DFT results

crystal; space group; system; theory; remark; result
gas-phase reaction BaCp2 + H2O → BaCp(OH) + CpH; -; -; transition-state theory on CCSD(T)//PBE0-D3(BJ); "not checked against measurements; the saddle lies below the separated products; the barrier from the reactants' complex may be much higher"; "common logarithm of the pseudo-unimolecular rate constant in s⁻¹ at 200 °C with the co-reactant at 100 Pa -0.7; common logarithm of the pseudo-unimolecular rate constant in s⁻¹ at 300 °C with the co-reactant at 100 Pa -0.2; common logarithm of the pseudo-unimolecular rate constant in s⁻¹ at 400 °C with the co-reactant at 100 Pa 0.3"
m-HfO2; -; W-on-Hf substitution, charge +2, atom: O with 1 W at 1.87 Å and 2 Hf at 2.20 to 2.26 Å, 1.9 Å from the defect; DFT (r2SCAN); -; "net Bader charge on O in the ground state -1.15 e; defect-induced change in the Bader charge on oxygen 0.14 e"
Si(OEt)4 adsorbed on amorphous Al2O3 with 7.2 OH per nm²; -; undissociated, 0.45 molecules/nm²; r2SCAN+rVV10; "one small patch, and a learned potential made the glass; the surface is metastable, as it has a lower form"; "slab deformation energy 0.63 eV; deformation energy of the adsorbate 0.49 eV; interaction energy between the deformed adsorbate and the deformed surface -2.71 eV; E_ads,nl (nonlocal dispersion part of the adsorption energy) -0.75 eV"
wurtzite Al0.67Sc0.33N alloyed with Mg at 2.08% of the metal sites and O at 2.08% of the non-metal sites; -; fully relaxed, single Al31Sc16MgN47O SQS, single domain; DFT (LDA); the same calculation in r2SCAN+rVV10 missed its lab check; "d33 39.7 pm/V; d31 -13.9 pm/V; d15 -2.5 pm/V; clamped-film piezoelectric coefficient d33,f along c 17.23 pm/V"
wurtzite GaN with Li on 2.08% of the cation sites and Ti on 4.17% of the cation sites; -; stress-free, one quasi-random Ga45Ti2LiN48 cell, single domain; hybrid DFT (HSE06); not checked against measurements; "elastic stiffness coefficient c11 (Voigt notation) 351 GPa; elastic stiffness coefficient c12 (Voigt notation) 132 GPa; elastic stiffness coefficient c13 (Voigt notation) 99 GPa; elastic stiffness coefficient c33 (Voigt notation) 373 GPa; elastic stiffness coefficient c44 (Voigt notation) 95 GPa"
the aqueous conversion of [Ce(O2)(H2O)6]²⁺ (distorted dodecahedral, singlet, ligand bound by 2 O) to [Ce(O2)(H2O)5]²⁺ (pentagonal bipyramidal, singlet, ligand bound by 2 O); -; "balanced by liquid water; ligand, in any protonation state: peroxide"; r2SCAN-D4/SMD//B3LYP-D4 with no outer waters; "not checked against measurements; a structure keeps a stray imaginary mode"; standard free energy change ΔG° at 25 °C 16.1 kJ/mol
ZrO2:Sc (Pca2₁, 12.5% cation-site substitution, 3.12% of O sites vacant for charge balance); -; unstressed, one Zr28Sc4O62 special quasi-random structure, single-domain, long axis labelled 1, positive 3 along the polarization relative to the fluorite parent phase; DFT (r2SCAN); "not checked against measurements; the polar phase is strongly distorted"; "elastic stiffness coefficient c11 (Voigt notation) 307 GPa; elastic stiffness coefficient c22 (Voigt notation) 381 GPa; elastic stiffness coefficient c33 (Voigt notation) 394 GPa; elastic stiffness coefficient c23 (Voigt notation) 129 GPa; elastic stiffness coefficient c13 (Voigt notation) 96 GPa; elastic stiffness coefficient c12 (Voigt notation) 126 GPa"
Al adatom overlayer on Co(0001); -; periodic surface cell of 0.85 square nanometres; rev-vdW-DF2; -; "mean atoms-in-molecules (Bader) net charge per adsorbate at 15.3 per square nanometre 0.49 e; φ (coverage 18.8 nm⁻²) 4.17 eV"
the reaction Rh(acac)* → Rh* + acac* on Rh(111); -; acac: acetylacetonate; optB88-vdW//rev-vdW-DF2; "the same calculation in rev-vdW-DF2 missed its lab check; the saddle has no imaginary mode on a rigid slab"; E_TS − E_IS, with the adsorbed reactant as initial state 0.59 eV
monoclinic HfO2 (P21/c) alloyed with Ce at 12.5% of the metal sites; -; epitaxial constraint: polar phase (111), biaxial strain 0%, orientation of lowest energy for this phase, 1 SQS, Hf28Ce4O64; r2SCAN+rVV10; the monoclinic phase is strongly distorted; "ECN of Ce 6.4; average bond length l_av of Ce 2.264 angstrom; ECN of Hf 6.2; average bond length l_av of Hf 2.118 angstrom; ECN of O 3.1; average bond length l_av of O 2.133 angstrom"
H-covered Ge(001)-2×1; -; reaction H* + H* → H2(g) (recombinative desorption) at neighbouring atoms of two dimers in one row (Ge-H and Ge-H), 2.56 nm² cell; HSE06-D3(BJ)//r2SCAN+rVV10; r2SCAN+rVV10 missed its lab check on barriers; "activation barrier 1.72 eV; reverse activation energy from the adsorbed products 0.09 eV"
gas-phase EI fragmentation pathway Ni(C2H4)(CO)2 + e⁻ → [Ni(C2H4)(CO)]⁺ + CO + 2e⁻; -; -; r2SCAN-D4//ωB97X-D3(BJ); "not checked against measurements; the double hybrid and the other functionals disagree"; thermochemical threshold at 0 K 9.65 eV
Se on W's site in free-standing monolayer WSe2 (2H) under 4% biaxial tension; -; -; hybrid DFT (HSE06); -; "most stable charge state for E_F at midgap 0.00 e; highest thermodynamically stable charge state 1 e; stable charge state, min. -1 e"
lone Mo adatom on two epitaxial Ta monolayers strained to the in-plane lattice of the underlying W(110); -; -; DFT (PBEsol); "the same calculation in r2SCAN+rVV10 missed its lab check on metal adatoms; the added element's arrangement is assumed"; adatom adsorption energy E_ads (gas-phase atom as zero, negative if bound) -5.359 eV
interface between hcp Os(0001) and bcc Mo(110); -; bottom-to-top order, 15:14 surface-cell match, maximum strain 0.7%, 11° twist between close-packed rows of successive crystals; DFT (r2SCAN); an idealized interface; "d_interlayer (bottom Os/top Mo) 2.32 angstrom; shortest Os–Mo distance across the interface between the lower Os and upper Mo slabs 2.50 angstrom"
amorphous In-Zn oxide (In:Zn = 1:3); -; "O atom (bonded to 1 In and 3 Zn; 3.70 Å from the defect) at an O vacancy holding two H (charge +2; as one H on metal and a hydroxyl; the missing O was bonded to 3 In and 1 Zn; nearest metals Zn at 2.1 Å, In at 2.1 Å, In at 2.2 Å, In at 2.7 Å and Zn at 2.8 Å)"; LAK on r2SCAN geometries; "such values missed their lab check; a learned potential made the glass"; ¹⁷O quadrupole coupling C_Q (eQV_zz/h) 1.53 MHz
Co diffusion in bulk bcc Nb; -; -; DFT (PBEsol); the same calculation in r2SCAN missed its lab check; activation energy of diffusion, E_a, with any defect formation energy included 2.26 eV
amorphous In-Ga-Zn-O (In:Ga:Zn = 1:1:4); -; "Ga atom (bonded to 4 O; 3.70 Å from the defect) at an O vacancy (charge +2; the missing O was bonded to 1 In, 1 Ga and 2 Zn; nearest metals Zn at 1.7 Å, Zn at 2.1 Å, Ga at 2.3 Å, In at 2.7 Å and Zn at 3.1 Å)"; LAK on r2SCAN geometries; "such values missed their lab check; a learned potential made the glass"; ⁷¹Ga QCC (C_Q) 16.8 MHz
cubic Al3Sc; Pm-3m; free-standing (111) slab, 4.01 nm thick,, d = 17 ML, current parallel to [1-21], T = 300 K; PBEsol on rescaled r2SCAN geometries; not checked against measurements; "ballistic conductance per unit width for a Fermi level shift of -0.2 eV 21.8 G₀/nm; ballistic conductance per unit width for a Fermi level shift of -0.1 eV 21.0 G₀/nm; ballistic conductance per unit width for a Fermi level shift of +0.1 eV 19.3 G₀/nm; ballistic conductance per unit width for a Fermi level shift of +0.2 eV 19.2 G₀/nm"
fully H-covered 4H-SiC(0001) with one adatom on each top Si site; -; reaction Si-H* + MoO2Cl2 → Si-Cl* + MoHO2Cl, 0.98 nm² periodic slab model; r2SCAN+rVV10; "this method missed its lab check on barriers; on the hexagonally stacked one of this polytype's two terraces"; "barrier height measured from the adsorbed state 1.61 eV; apparent activation energy relative to the separated reactants 1.32 eV"
c-CCCHCHCHCH adsorbed on TiSi(210) with Si termination (cell axes b < c < a); -; -; r2SCAN+rVV10//rev-vdW-DF2; the same calculation in rev-vdW-DF2 missed its lab check; energy of formation from CH4(g) and H2(g) 7.68 eV
cyclo[C(CH2)CCHCHCH]* on Si-terminated PtSi(011) (lattice axes b < a < c); -; -; optB88-vdW//rev-vdW-DF2; the same calculation in rev-vdW-DF2 missed its lab check; energy of formation from CH4(g) and H2(g) 6.07 eV
gaseous Pd(OH)2⁺; -; quartet, cation of: dihydroxopalladium; B2GP-PLYP-D3(BJ)//ωB97X-D3(BJ); the doublet is spin-contaminated, so the true gap may differ much; doublet–quartet electronic energy gap (E_D − E_Q) 0.16 eV
an adatom of Na on free-standing monolayer 1T-SnS2; -; -; dielectric-dependent range-separated hybrid r2SCAN; "depends on the cell's size; such values missed their lab check"; "acceptor ionization energy (0/-) 3.23 eV; trap depth E_c − E_t (0/-) 0.36 eV; (0/-1) charge transition level relative to the vacuum level -4.80 eV"
one Cu atom on defective free-standing monolayer 1H-MoS2 (a single V_S in the upper face) under 4% biaxial tension; -; adsorption site on approach from below; r2SCAN+rVV10; -; "Cu Bader charge 0.58 e; atomic moment of copper by Hirshfeld analysis 0.02 Bohr magnetons; net spin magnetization 1 Bohr magnetons; d_min(Cu–S) 2.24 angstrom; d_min(Cu–Mo) 2.60 angstrom"
monoclinic ZrO2; -; Fe-on-Zr substitution, charge 0, spin 2, about C1 symmetry, nucleus: O with 1 Fe at 1.82 Å and 2 Zr at 2.15 to 2.20 Å, 1.82 Å from the atom with the most spin; PBEsol on HSE06 geometries; the ground state is unsure; "isotropic hyperfine interaction with the oxygen-17 nucleus -4.04 MHz; A_dip(¹⁷O) (A∥ = A_iso + 2A_dip) 3.71 MHz; ¹⁷O quadrupole coupling constant -4.23 MHz; local spin population from Voronoi analysis 0.162 electrons"
acid-hydrolytic rupture of the Si–N linkage of Si(NHSiH3)2(NH2)-NHSiH3 (a molecular model of silicon nitride) by H3O⁺ in aqueous media; -; 3 additional explicit water molecules, 1 M etchant, associative mechanism; LC-ωPBE-D3(BJ)/SMD//B3LYP-D4; "this method missed its lab check; in ωB97M-V/SMD it lies below a neighboring minimum, so is no barrier from that side"; Gibbs free energy change from the isolated reactants to the second transition state (hydrogen transfer) at 25 °C 8.2 kJ/mol
gas-phase dissociative ionization e⁻ + AlCl(NEtMe) → AlCl + NEtMe⁺ (rearranged) + 2 e⁻; -; -; PBE0-D3(BJ)//ωB97X-D3(BJ); not checked against measurements; thermochemical threshold at 0 K 7.18 eV
β-Si3N4(0001), surface coverage 6.0 NH2 nm⁻² and 6.0 NH nm⁻²; -; reaction N-H* + SiH2(NHtBu)2 → N-SiH2(NHtBu)* + tBuNH2 (first ligand exchange), 1.50 nm² simulation cell; RPBE//r2SCAN+rVV10; r2SCAN+rVV10 missed its lab check on barriers; "ΔE‡ (from the adsorbed state) 1.76 eV; TS energy vs. separated reactants 2.08 eV; reverse activation energy from the adsorbed products 1.90 eV; overall kinetic barrier for reaction and desorption (largest cumulative climb between any state and a later one) 2.08 eV"
diamond cubic Si; Fd-3m; interstitial C next to interstitial O, net spin 1 μB at charge +1 and 0 μB at charge 0; DFT (r2SCAN); such energies were too low in their lab check; "vertical photoluminescence energy for electron capture at charge +1 0.52 eV; vertical defect-to-conduction-band transition energy, initial charge 0 0.67 eV; vertical emission energy for radiative capture of a hole by the defect in charge state 0 0.10 eV; vertical optical transition energy for hole ionization at q = +1 0.26 eV"
gas-phase reaction TiHBr3 → TiBr2 + HBr; -; -; ωB97M-V//PBE0-D3(BJ); "not checked against measurements; unsure, as CCSD(T) disagrees"; "reaction enthalpy change, ΔH_rxn (298 K) 184.0 kJ/mol; reaction Gibbs free energy at 298 K and 1 bar 138 kJ/mol; reaction Gibbs free energy at 500 K and 1 bar 107 kJ/mol; reaction Gibbs free energy at 700 K and 1 bar 77 kJ/mol"
an antiparallel bilayer of HfS2 in AbC AcB stacking; -; sites lettered from the bottom, anions in capitals, doped by two symmetric gates, carriers at 300 K, atoms held fixed; DFT (LDA); not checked against measurements; "n_1/n_tot (layers numbered from the bottom) at electron doping n_tot = 0.3×10¹³ cm⁻² 0.22; n_2/n_tot (layers numbered from the bottom) at electron doping n_tot = 0.3×10¹³ cm⁻² 0.78; n_1/n_tot (layers numbered from the bottom) at electron doping n_tot = 1×10¹³ cm⁻² 0.32; n_2/n_tot (layers numbered from the bottom) at electron doping n_tot = 1×10¹³ cm⁻² 0.68; n_1/n_tot (layers numbered from the bottom) at electron doping n_tot = 3×10¹³ cm⁻² 0.42; n_2/n_tot (layers numbered from the bottom) at electron doping n_tot = 3×10¹³ cm⁻² 0.58"